Calculated properties

According to harmonic transition-state theory on rev-vdW-DF2, Al(CH3)I2* → Al(CH3)I* + I* on Al/Sc-terminated Al3Sc(111) (remark: this method missed its lab check on barriers) has a log10(k_f/s⁻¹) at 200 °C of 12.3, a log10(k_f/s⁻¹) at 300 °C of 12.4, a log10(k_f/s⁻¹) at 400 °C of 12.4, a log₁₀(k_−1/s⁻¹), reverse step, per site with θ = 1 for each reacting adsorbate, T = 300 °C of 10.9 and a log10 of the reactive uptake coefficient per gas-surface collision at T = 300 °C of 0.0. According to harmonic transition-state theory on optB88-vdW//rev-vdW-DF2, acac ligand detachment from Rh(acac)3* to give Rh(acac)2* + acac* on Rh(111) with O preadsorbed at 5.1 × 10¹⁴ atoms/cm² (1.57 nm² cell, acac: acetylacetonate) (remark: the same calculation in rev-vdW-DF2 missed its lab check on clean surfaces' barriers; any barrier to entering the layer is left out; DFT didn't follow the whole path; may be too fast, as any rise to the separated fragments isn't counted) has a base-10 logarithm of the reaction probability per incident gas molecule at 300 °C, if not blocked by the layer of -2.9. At the DD-PBE0 on HSE06 geometries level, the N_{O}-F_{O} associate in bixbyite In2O3 (Ia-3) (charge +1, spin 1/2, about C1 symmetry, nucleus: F with 4 In at 2.28 to 2.37 Å, part of the defect, 2.72 Å from the atom with the most spin) shows a Fermi contact hyperfine constant for ¹⁹F of 38.1 MHz, an anisotropic hf coupling A_aniso of ¹⁹F (A∥ = A_iso + 2A_aniso) of 23.9 MHz and a Voronoi spin population of the atom of 0.014 electrons. According to LAK on r2SCAN geometries, an In atom (bonded to 6 O; 2.84 Å from the defect) at interstitial H (charge +1; as a hydroxyl; nearest metals In at 2.6 Å, Ga at 2.6 Å, In at 2.7 Å, Ga at 2.8 Å and In at 2.8 Å) in amorphous In-Ga-Zn-O (In:Ga:Zn = 2:1:1) (remark: such values missed their lab check, which had only other elements; a learned potential made the glass) has an indium-115 quadrupolar coupling C_Q of 158 MHz. According to r2SCAN+rVV10, Ru(EtCp)2 adsorbed on bare RuO2(110) (coverage 0.85 per nm², intact) (remark: the slab's magnetism is unchecked; the slab's magnetism is probably much exaggerated) has a slab deformation energy of 0.12 eV, a distortion energy of the adsorbate, E_dist,ads of 0.27 eV, an interaction energy of the deformed adsorbate and surface of -2.19 eV and an E_ads,nl (nonlocal dispersion part of the adsorption energy) of -0.90 eV. According to PBE0-D3(BJ)//ωB97X-D3(BJ), the gas-phase dissociative electron attachment e⁻ + TiCl(OMe)2 → Ti(OMe)2 + Cl⁻ (remark: not checked against measurements) has a thermodynamic threshold energy at 0 K of 1.35 eV. At the r2SCAN + T-matrix and Boltzmann transport level, interstitial H in zinc-blende InP (F-43m) (charge +1, no free-carrier scattering, 1e20 defects/cm³) (remark: this method missed its lab check on dopants that give free carriers; the defect's scattering is probably a little low; rough, as an atom is too loosely held to be harmonic) shows a decrease in the lattice contribution to the thermal conductivity at room temperature of 67 % and an additional thermal resistivity at room temperature of 31 m K/kW. At the HSE06 on r2SCAN+rVV10 geometries level, cation-codoped polar orthorhombic HfO2 containing Gd (12.5% of cation sites) and Nb (12.5% of cation sites) (stress-free, one quasi-random Hf24Gd4Nb4O64 cell, uniform polarization reversal through the tetragonal structure) (remark: not checked against measurements) shows an energy barrier to polarisation reversal, ΔE_b of 36.6 meV per formula unit.